{"compound": "oxygen vacancy with an added hydrogen atom near the interface of Al₂SiO₅ deposited on GaN(0001)", "system": "GaN(0001̄)/a-Al₂SiO₅, N face, interface 2, distance 1.1 Å into a-Al₂SiO₅", "method": "TASK", "remark": "one site in one model; shallow levels aren't counted; the passivant doesn't stay bonded at the defect; includes a wider rearrangement of the stack; its depth differs with its charge", "most stable defect charge state with the Fermi energy at the valence-band maximum of GaN [e]": 3, "stable charge state at the CBM of GaN [e]": 1}
{"compound": "elementary step cyclo[C(CHCH₂)CHCHCHCH]* + O* -> cyclo[C(CHCH)CHCHCHCH]* + OH* on the Rh(100) surface", "method": "harmonic transition-state theory on optB88-vdW//rev-vdW-DF2", "remark": "the same calculation in rev-vdW-DF2 missed its lab check on barriers", "log10(kf/s⁻¹) at 200 °C, per site at unit coverages": 0.2, "log10(kf/s⁻¹) at 300 °C, per site at unit coverages": 2.4, "log10(kf/s⁻¹) at 400 °C, per site at unit coverages": 3.9, "log10 of the reverse rate constant in s⁻¹ at 300 °C, per site at unit coverages": 3.0}
{"compound": "beta-SiC", "system": "Be incorporated on the Si sublattice, 3C polytype, charge 0, spin 1, about C2v symmetry, nucleus: Be with 2 C at 1.78 to 1.79 Å, part of the defect, 2.11 Å from the atom with the most spin", "method": "r2SCAN on HSE06 geometries", "A_iso(⁹Be) [MHz]": 4.47, "axial component b of the beryllium-9 hyperfine tensor (A∥ = A_iso + 2b) [MHz]": 0.72, "⁹Be quadrupole coupling constant [MHz]": -1.48, "spin density integrated over the atom's Voronoi cell [electrons]": 0.112}
{"compound": "amorphous In-Ga-Zn oxide (In:Ga:Zn = 1:2:1)", "system": "O atom (bonded to 1 In and 3 Ga; to 1 In and 2 Ga without the defect; 2.55 Å from the defect) at an O vacancy holding two H (charge +2; as one H on metal and a hydroxyl; the missing O was bonded to 1 In, 1 Ga and 1 Zn; nearest metals Zn at 1.9 Å, Ga at 2.1 Å, In at 2.9 Å, Ga at 3.3 Å and Ga at 3.3 Å)", "method": "LAK on r2SCAN geometries", "remark": "such values missed their lab check; a learned potential made the glass", "¹⁷O NMR quadrupolar coupling parameter C_Q [MHz]": 3.40}
{"compound": "Ni₂Si", "space_group": "Pnma, #62", "system": "one excess Ir atom, Ni-site kick-out, with the displaced Ni kept in the cell", "method": "r2SCAN meta-GGA", "net Bader charge of iridium [e]": -1.54, "atomic magnetic moment of iridium [μB]": 0, "relaxation volume [Å3]": 22.4, "shortest iridium-silicon distance [Å]": 2.36, "shortest iridium-nickel distance [Å]": 2.65}
{"compound": "wurtzite AlN", "space_group": "P63mc", "system": "W on Al's site, charge +2, 1 unpaired electron, no free-carrier scattering, 1e20 defects/cm³, averaged over directions", "method": "PBEsol (partly with r2SCAN force constants) + T-matrix and Boltzmann transport", "remark": "the same calculation in r2SCAN missed its lab check on dopants that give free carriers; the defect's scattering is probably a little low; leaves out scattering by the defect's spin or reorientation; from a small supercell, whose images affect the defect strongly; the force constants are rough; sensitive to a small gap between the defect's levels", "lattice thermal conductivity κL at room temperature including only the force-constant perturbation of the defect [W/m-K]": 147}
{"compound": "oxygen vacancy near the a-La₂O₃/a-HfO₂ interface", "system": "5.4 Å deep in the a-HfO₂ layer measured from interface 1, bonded to 3 Hf", "method": "HSE06 hybrid DFT", "remark": "one site in one model; the glass itself may hold the carrier; this method missed its lab check", "thermodynamic transition level ε(0/-2) relative to the valence band maximum of amorphous La₂O₃ [eV]": 4.08, "EC − Et (0/-2, a-La₂O₃) [eV]": 0.65, "thermodynamic transition level ε(0/-2) relative to the valence band maximum of amorphous HfO₂ [eV]": 4.75, "EC − Et (0/-2, a-HfO₂) [eV]": 0.80}
{"compound": "zb-ZnS(110) at one H₂S per top-layer Zn, with 1/3 of the H₂S dissociated into SH and H", "system": "reaction S-H* + TiCl4 → S-TiCl3* + HCl (first ligand exchange), 1.22 nm² surface cell", "method": "transition-state theory on rev-vdW-DF2//r2SCAN+rVV10", "remark": "r2SCAN+rVV10 missed its lab check on barriers; the reference surface relaxed to a lower form", "log10(rate/s⁻¹) per free site from the gas at 1 Torr, 100 °C": -2.0, "log10(rate/s⁻¹) per free site from the gas at 1 Torr, 200 °C": -1.4, "log10(rate/s⁻¹) per free site from the gas at 1 Torr, 300 °C": -1.0, "log10(rate/s⁻¹) per free site from the gas at 1 Torr, 400 °C": -0.7, "log10 of the rate constant in s⁻¹ from the adsorbed state at 100 °C": 3.4, "log10 of the rate constant in s⁻¹ from the adsorbed state at 200 °C": 5.3}
{"compound": "amorphous phase of In-Ga-Zn-O with 1:3:2 cation stoichiometry", "system": "O atom (bonded to 2 Ga and 1 Zn at 1.83 to 1.95 Å), pristine, quenched model 6", "method": "LAK on r2SCAN geometries", "remark": "such values missed their lab check; a learned potential made the glass", "¹⁷O NMR quadrupolar coupling parameter C_Q [MHz]": 5.29}
{"compound": "fluorinated α-Al₂O₃(0001) with 15.3 F/nm²", "system": "reaction Al(CF3COO)2* + F* → Al vacancy + AlF(CF3COO)2(g) at a top Al atom (originally bonded to 3 O and 3 F), 1.37 nm² surface cell", "method": "r2SCAN+rVV10", "remark": "not checked against measurements; a state may be metastable", "energy change on desorption of the etch product [eV]": 3.00}
{"compound": "beta-Ga₂O₃", "space_group": "C2/m, #12", "system": "defect pair of F incorporated on the O sublattice and Ca incorporated on the Ga sublattice, ground-state structure at each charge state q", "method": "HSE06 hybrid DFT", "remark": "not checked against measurements", "P_min (q = 0), lowest principal value of the elastic dipole tensor Pij (P > 0 for expansion) [eV]": 12.5, "middle principal value of the elastic dipole tensor Pij at q = 0 (positive = expands the crystal) [eV]": 14.2, "largest principal value of the elastic dipole tensor in charge state 0 (positive for lattice expansion) [eV]": 17.4}
{"compound": "transition state of the gas-phase protolysis Rh(Me-amd)(CO)2 + N2H4 → Rh(NH2NH)(CO)2 + HMe-amd", "system": "singlet path; HMe-amd: N,N'-dimethylacetamidine, Me-amd: N,N'-dimethylacetamidinate", "method": "ωB97X-D3(BJ)", "imaginary frequency ν‡ (absolute value) [1/cm]": 1075, "sum of Hirshfeld atomic charges Σq over the fragment from reactant 1 [e]": 0.03}
{"compound": "clean Si₀.₅Ge₀.₅(001) with the 2×1 reconstruction", "system": "band of the Si-H stretch of SiH2 bonded to C and Si (2 modes per cell) at the reacting site after the step SiH3CH3(g) → SiH2CH3* + H* (at the two atoms of one dimer (bare Si and bare Si)), cell area 2.5 nm²", "method": "r2SCAN+rVV10", "remark": "the product may have lower forms", "average interatomic distance in the bonds that stretch [Å]": 1.489, "Cartesian spring constant between the bonded atoms along the internuclear axis [eV/Å²]": 16.2}
{"compound": "BN", "space_group": "F4̄3m, #216", "system": "Ni incorporated on the B sublattice, charge -1, spin 1, about Cs symmetry, nucleus: B with 4 N at 1.49 to 1.59 Å, 2.56 Å from the atom with the most spin", "method": "HSE06 hybrid DFT", "CQ(¹¹B) [MHz]": -0.63, "electric field gradient asymmetry parameter": 0.50, "spin density integrated over the atom's Voronoi cell [electrons]": 0.006, "integrated s spin density inside the atomic PAW sphere [electrons]": 0.002, "net p-electron spin within the atom's projector augmented-wave sphere [electrons]": 0.003}
{"compound": "indium gallium oxide (amorphous, 3 In per 1 Ga)", "system": "In atom (with a share of the trapped electrons; neighbours O at 2.15, 2.19, 2.23, 2.25 and 2.51 Å; nearest metal Ga at 2.87 Å; 5.15 Å from the defect) at interstitial H (charge -1; as a hydroxyl; nearest metals In at 2.4 Å, In at 2.6 Å, In at 2.8 Å, In at 2.8 Å and In at 3.5 Å)", "method": "LAK ΔSCF on r2SCAN geometries", "remark": "not checked against measurements; a learned potential made the glass; it may ionize in a larger cell; metals trap two of the electrons, and in HSE06 such forms are almost never as stable as charge +1; includes a lasting rearrangement of the glass; without the cell's charged background, about 0.2 eV higher per unit of positive charge", "In 3d core-level binding energy shift relative to the In average in the defect-free film [eV]": -0.61}
{"compound": "zinc-blende ZnSe", "space_group": "F4̄3m, #216", "system": "Pt incorporated on the Zn sublattice, atoms exchanged with reservoirs of the pure elements", "method": "HSE06 hybrid DFT", "remark": "a hybrid suits this metal reservoir poorly; not checked against measurements", "formation energy ΔEf with the Fermi level at the center of the bandgap [eV]": 2.77, "thermodynamically stable charge state at EF = E_VBM + Eg/2 [e]": 0.00, "defect formation energy at the valence band maximum (q = +1) [eV]": 2.23, "defect formation energy at the valence band maximum (q = 0) [eV]": 2.77, "defect formation energy at the valence band maximum (q = -1) [eV]": 4.39, "defect formation energy at the valence band maximum (q = -2) [eV]": 6.74}
{"compound": "oxygen interstitial near the heterointerface of an amorphous HfO₂ film on amorphous InGa₃Zn₂O₈", "system": "0.2 Å into the amorphous InGa3Zn2O8 from interface 1, bonded to 1 Hf + 1 O + 1 Zn at charge 0, bonded to 1 Hf + 1 In + 1 Zn at charge -2, Fermi level at the VBM of amorphous InGa3Zn2O8, against O2 molecules", "method": "HISS", "remark": "one site in one model; not converged with the cell's size; not checked against measurements", "defect formation energy in charge state 0 [eV]": 0.96}
{"compound": "Be/W-substituted TiO₂ with the α-PbO₂ crystal structure (1 Ti-site Be and 1 Ti-site W per 16 f.u.)", "system": "lowest in energy of the arrangements tried, cell shape and volume relaxed, space group P1", "method": "HSE06 on r2SCAN+rVV10 geometries", "remark": "not checked against measurements; the α-PbO2-type cell is partly reconstructed; the α-PbO2-type cell's phonons weren't tested", "theoretical band gap Eg [eV]": 3.97}
{"compound": "additional antimony atom in the amorphous Cu₅₀Zr₅₀ matrix", "system": "largest-void insertion with ionic relaxation, mean of the per-site values", "method": "PBEsol on r2SCAN geometries", "remark": "not checked against measurements; a learned potential made the glass; other atoms move most in some hops", "saddle-point energy of the lowest-barrier hop relative to bulk Sb [eV]": 0.30}
{"compound": "an O vacancy near the interface of nitrided SiO2 on 4H-SiC(11-20)", "system": "4.6 Å into the amorphous SiO2 from interface 1, at a site bonded to 2 Si, Fermi level at the VBM of 4H-SiC, against O2 molecules", "method": "HSE06 hybrid DFT", "remark": "one site in one model; not checked against measurements", "defect formation energy in charge state +2 [eV]": 5.31, "defect formation energy in charge state +1 [eV]": 6.52, "defect formation energy in charge state 0 [eV]": 5.29}
{"compound": "Pt2Si", "space_group": "I4/mmm", "system": "free-standing 1.22 nm thick (112) film, 6 atomic layers, 300 K, current along [11-1]", "method": "r2SCAN meta-GGA", "remark": "not checked against measurements", "G_ball/W (ΔEF = -0.2 eV) [G₀/nm]": 9.18, "G_ball/W (ΔEF = -0.1 eV) [G₀/nm]": 8.79, "G_ball/W (ΔEF = +0.1 eV) [G₀/nm]": 7.91, "G_ball/W (ΔEF = +0.2 eV) [G₀/nm]": 9.92}
{"compound": "a-Si₂N₂O bearing 1.7 NH₂, 3.4 OH and 3.4 NH per nm²", "system": "recoil ejection of H from the surface, H bonded to 1 surface O atom and 1.06 Å lower than the highest atom, initial velocity along the outward normal, 1.18 nm² supercell, T = 0 K", "method": "r2SCAN meta-GGA", "remark": "a learned potential made the glass", "H–O internuclear separation for the bond holding it to the surface before the recoil is applied [Å]": 0.96, "QTAIM charge of the kicked H atom prior to the kick [e]": 0.69, "mean Bader charge on the bonded O neighbors before the kick [e]": -1.48}
{"compound": "reaction MoH2(EtCp)2* → MoH2(EtCp)* + (EtCp)* on Mo(110) precovered with 9.1 O per nm²", "system": "surface cell area 1.75 nm²", "method": "RPBE//rev-vdW-DF2", "transition-state level on the energy profile, with the gas-phase reactant as zero [eV]": -0.39, "ETS(covered) − ETS(clean), both relative to the gas phase [eV]": 1.36}
{"compound": "hydroxylated monoclinic-phase HfO₂ (1̄11), OH site density 2.3 per nm² terminal plus 2.3 per nm² bridging", "system": "reaction O-H* + O-Sn(NMe2)3* → (O)2Sn(NMe2)2* + HNMe2 (later ligand exchange; following O-H* + Sn(NMe2)4 → O-Sn(NMe2)3* + HNMe2; the grafted Sn is bonded to two O of the surface), 1.31 nm² surface cell", "method": "ωB97M-V//r2SCAN+rVV10", "remark": "r2SCAN+rVV10 missed its lab check on barriers", "reaction barrier [eV]": 1.50, "backward barrier from the adsorbed products [eV]": 0.60}
{"compound": "Nb2N", "space_group": "P-31m", "system": "O trapped at a vacancy of Nb", "method": "RPBE on rescaled r2SCAN geometries", "remark": "not checked against measurements", "common logarithm of the vacancy content per matrix atom that puts half of the O in O–vacancy complexes at 100 °C": -17.5, "common logarithm of the vacancy content per matrix atom that puts half of the O in O–vacancy complexes at 400 °C": -10.1, "common logarithm of the vacancy content per matrix atom that puts half of the O in O–vacancy complexes at 800 °C": -6.7}
{"compound": "adsorbate-free (111) surface of CoSi₂ with Si/Co/Si as its top three atomic layers", "system": "surface Si atom (bonded to 3 Co and 2 Si, and to I and Hf of the adsorbate; level with the adsorbate-free surface's top heavy atom; one of 2 alike) beside intact adsorbed HfI4, areal coverage of 0.91 per square nanometer", "method": "r2SCAN+rVV10", "remark": "at best metastable, as a reacted form is lower", "minimum Si–Co bond length [Å]": 2.18, "maximum bond distance r_max(Si–Co) [Å]": 2.30, "min. Si-Si bond distance [Å]": 2.56, "maximum bond distance r_max(Si–Si) [Å]": 2.58, "Si(surface)-I(adsorbate) bond distance [Å]": 2.79, "Si(surface)-Hf(adsorbate) bond distance [Å]": 2.97}
{"compound": "amorphous Ga-Zn oxide (Ga:Zn = 2:1)", "system": "O atom (bonded to 2 Ga and 1 Zn; 3.83 Å from the defect) at interstitial H (charge +1; as a hydroxyl; nearest metals Zn at 2.4 Å, Zn at 2.5 Å, Ga at 2.6 Å, Zn at 2.7 Å and Ga at 3.0 Å)", "method": "LAK on r2SCAN geometries", "remark": "such values missed their lab check; a learned potential made the glass; includes a lasting rearrangement of the glass", "¹⁷O NMR quadrupolar coupling parameter C_Q [MHz]": 4.54}
{"compound": "the aqueous oxidation of the Ga-N bond of GaCl2(H2O)-NH2 (a cluster model of GaN) by Br2", "system": "3 further explicit waters, etchant at 1 mol/L, multistep oxidation", "method": "r2SCAN-D4/SMD//B3LYP-D4", "remark": "this method missed its lab check; no saddle was found, so a constrained structure stands in for it; includes the metal's uptake of water; the metal may hold too few waters", "ΔG_TS1 relative to the sum of the isolated reactants (N–Br bond making, T = 25 °C) [kJ mol⁻¹]": 91.0}
{"compound": "H-terminated Ge(111) (one H per surface Ge atom)", "system": "etch step (*Ge)SiH2Cl + HF(g) → *GeH + SiH2ClF(g) (HF breaking the last Si-Ge back bond), 1.25 nm² surface cell", "method": "HSE06-D3(BJ)//r2SCAN+rVV10 with a ωB97M-V cluster correction", "remark": "r2SCAN+rVV10 missed its lab check on barriers", "forward barrier from the adsorbed state [eV]": 1.68, "saddle-point energy relative to the separated-reactant asymptote [eV]": 1.48, "backward barrier from the surface-bound products [eV]": 2.63}
{"compound": "indium gallium oxide (amorphous, 1 In per 5 Ga)", "system": "Ga atom (bonded to 5 O; 3.50 Å from the defect) at an O vacancy with two H 4.2 and 7.2 Å away (charge +2; as one H on metal and a hydroxyl; the missing O was bonded to 3 Ga; the metals nearest to the vacant site are Ga at 1.9 Å, Ga at 2.2 Å, Ga at 2.3 Å, Ga at 3.0 Å and Ga at 3.0 Å)", "method": "r2SCAN meta-GGA", "remark": "not checked against measurements; a learned potential made the glass; without the cell's charged background, about 0.2 eV higher per unit of positive charge; with the core hole its sign may differ", "Ga 1s XPS binding energy shift (initial-state approximation) referenced to the mean of all Ga sites in the defect-free film [eV]": -0.23, "initial-state gallium 1s core-electron binding energy minus that of the same atom without the defect [eV]": 0.36}
{"compound": "monoclinic ZrO2", "space_group": "P21/c", "system": "Sc on Zr's site, charge 0, spin 1/2, about C1 symmetry, nucleus: Sc with 7 O at 2.06 to 2.35 Å, part of the defect, 2.2 Å from the atom with the most spin", "method": "PBEsol on HSE06 geometries", "remark": "transition-metal guests' couplings missed their lab check; a lower, rearranged state exists", "isotropic component of the ⁴⁵Sc hyperfine interaction [MHz]": -8.58, "anisotropic hyperfine constant b of ⁴⁵Sc (A∥ = a + 2b) [MHz]": -0.25}
{"compound": "hydrogen at an interstitial site near the junction of orthorhombic-phase HfO₂(100) and amorphous SiO₂", "system": "1.9 Å into the amorphous SiO2 from interface 1, bonded to 1 O at charge +1, bonded to 1 Si at charge -1, Fermi level at the VBM of orthorhombic HfO2, against H2 molecules", "method": "HSE06 hybrid DFT", "remark": "one site in one model; its depth differs with its charge; not checked against measurements", "defect formation energy in charge state -1 [eV]": 4.30}